{"formula": "cubic BaSnO3", "sg": "Pm-3m", "case": "Rh substituting for Sn, 1 in 8", "xc": "OFR2", "total magnetic moment per cell [Bohr magnetons]": 1, "largest local spin magnetic moment μ_spin [Bohr magnetons]": 0.560}
{"formula": "BaZrO3", "sg": "No. 140", "case": "Ge_O defect (4-fold site), 1 out of 24", "xc": "PBEsol+SOC", "total magnetic moment per cell [Bohr magnetons]": 1.992, "largest local spin magnetic moment μ_spin [Bohr magnetons]": 0.615, "highest atom-resolved orbital moment mL in absolute value [Bohr magnetons]": 0.021}
{"formula": "In5Al2As7", "sg": "I-4m2", "case": "Cd substituting for In (site 3 of 3), 1 in 10", "xc": "TASK", "remark": "doubtful: the moment doesn't fit the electron count, so bands are partly filled on this k-mesh", "total magnetic moment per cell [Bohr magnetons]": 0.521, "largest local spin magnetic moment μ_spin [Bohr magnetons]": 0.059}
{"formula": "NaReF6", "sg": "No. 225", "case": "Cr_Re defect, 1 out of 4", "xc": "r2SCAN", "total magnetic moment per cell [Bohr magnetons]": 7}
{"formula": "Cs2SnBr2Cl4", "sg": "No. 139", "case": "Se_Br defect, 1 out of 8", "xc": "WC", "total magnetic moment per cell [Bohr magnetons]": 1, "largest local spin magnetic moment μ_spin [Bohr magnetons]": 0.817}
{"formula": "KCuS", "sg": "No. 62", "case": "Cd_Cu defect, 1 out of 8", "xc": "r2SCAN", "total magnetic moment per cell [Bohr magnetons]": 1, "largest local spin magnetic moment μ_spin [Bohr magnetons]": 0.158}
{"formula": "RaB2PbO6", "sg": "No. 148", "case": "neutral V_B defect, 30-atom host supercell", "xc": "r2SCAN+rVV10", "total magnetic moment per cell [Bohr magnetons]": 3, "largest local spin magnetic moment μ_spin [Bohr magnetons]": 0.976}
{"formula": "alpha-NiMoO4", "sg": "C2/m", "case": "Sb substituting for Ni (site 2 of 2), 1 in 4", "xc": "PBEsol", "total magnetic moment per cell [Bohr magnetons]": 5, "largest local spin magnetic moment μ_spin [Bohr magnetons]": 1.429}
{"formula": "LiTiP2O7", "sg": "No. 4", "case": "Si_P defect (site 2 of 2), 1 out of 8", "xc": "PBEsol", "remark": "doubtful: the cell isn't fully relaxed", "total magnetic moment per cell [Bohr magnetons]": 3, "largest local spin magnetic moment μ_spin [Bohr magnetons]": 0.617}
{"formula": "BaCa2MgSi2O8", "sg": "No. 147", "case": "Sb_Si defect, 1 out of 6", "xc": "TASK", "total magnetic moment per cell [Bohr magnetons]": 1, "largest local spin magnetic moment μ_spin [Bohr magnetons]": 0.253}
{"formula": "CrIr3", "sg": "No. 221", "case": "Nb_Cr defect, 1 out of 8", "xc": "r2SCAN", "remark": "doubtful", "total magnetic moment per cell [Bohr magnetons]": 10.02}
{"formula": "GaF3", "sg": "No. 63", "case": "neutral V_F defect (site 4 of 4), 24-atom host supercell", "xc": "r2SCAN", "total magnetic moment per cell [Bohr magnetons]": 1, "largest local spin magnetic moment μ_spin [Bohr magnetons]": 0.162}
{"formula": "ordered Sn0.0625Ge0.1875Si0.75", "sg": "No. 8", "case": "neutral V_Si defect (site 3 of 12), 48-atom host supercell", "xc": "BEEF-vdW", "remark": "doubtful: the moment doesn't fit the electron count, so bands are partly filled on this k-mesh", "total magnetic moment per cell [Bohr magnetons]": 0.665, "largest local spin magnetic moment μ_spin [Bohr magnetons]": 0.083}
{"formula": "TiGeO4", "sg": "No. 47", "case": "N_O defect (next to 3 Ge), doped with 12.5% nitrogen", "xc": "r2SCAN", "total magnetic moment per cell [Bohr magnetons]": 1, "largest local spin magnetic moment μ_spin [Bohr magnetons]": 0.732}
{"formula": "Na2TeO3", "sg": "No. 14", "case": "N_O defect (site 3 of 3), 1 out of 24", "xc": "PBEsol", "total magnetic moment per cell [Bohr magnetons]": 1, "largest local spin magnetic moment μ_spin [Bohr magnetons]": 0.444}
{"formula": "orthorhombic LaTaO4", "case": "Sc_Ta defect, 1 out of 4", "xc": "PBEsol", "total magnetic moment per cell [Bohr magnetons]": 1.997, "largest local spin magnetic moment μ_spin [Bohr magnetons]": 0.586}
{"formula": "Na2TiF6", "sg": "No. 162", "case": "neutral Li_i defect, 27-atom host supercell", "xc": "r2SCAN", "total magnetic moment per cell [Bohr magnetons]": 1, "largest local spin magnetic moment μ_spin [Bohr magnetons]": 0.269}
{"formula": "W3MoS5Te3", "sg": "No. 156", "case": "Sc_W defect (site 1 of 3), 1 out of 9", "xc": "r2SCAN+rVV10", "remark": "doubtful: the moment doesn't fit the electron count, so bands are partly filled on this k-mesh", "total magnetic moment per cell [Bohr magnetons]": 1.847, "largest local spin magnetic moment μ_spin [Bohr magnetons]": 0.317}
{"formula": "Rb2SeCl6", "sg": "Fm-3m", "case": "neutral Cl-on-Se antisite, 36-atom cell", "xc": "r2SCAN", "total magnetic moment per cell [Bohr magnetons]": 1, "largest local spin magnetic moment μ_spin [Bohr magnetons]": 0.372}
{"formula": "beta-Sr2SiO4", "sg": "P21/c", "case": "Ag substituting for Si, 1 in 4", "xc": "PBEsol", "total magnetic moment per cell [Bohr magnetons]": 3, "largest local spin magnetic moment μ_spin [Bohr magnetons]": 0.641}
{"formula": "Mg3Nb6O11", "sg": "No. 164", "case": "Co_Nb defect, 1 out of 12", "xc": "PBEsol", "total magnetic moment per cell [Bohr magnetons]": 2, "largest local spin magnetic moment μ_spin [Bohr magnetons]": 1.851}
{"formula": "AcHgO6I", "sg": "No. 149", "case": "neutral I_i defect, 27-atom host supercell", "xc": "PBEsol+SOC", "remark": "doubtful: the moment doesn't fit the electron count, so bands are partly filled on this k-mesh", "total magnetic moment per cell [Bohr magnetons]": 0.817, "largest local spin magnetic moment μ_spin [Bohr magnetons]": 0.289, "highest atom-resolved orbital moment mL in absolute value [Bohr magnetons]": 0.034}
{"formula": "BaBiBO4", "sg": "No. 2", "case": "neutral V_B defect, 28-atom host supercell", "xc": "PBEsol+D3(BJ)", "total magnetic moment per cell [Bohr magnetons]": 1, "largest local spin magnetic moment μ_spin [Bohr magnetons]": 0.495}
{"formula": "Li8N2Te", "sg": "I41md", "case": "Cl substituting for Te, 1 in 4", "xc": "r2SCAN+D4", "total magnetic moment per cell [Bohr magnetons]": 1, "largest local spin magnetic moment μ_spin [Bohr magnetons]": 0.051}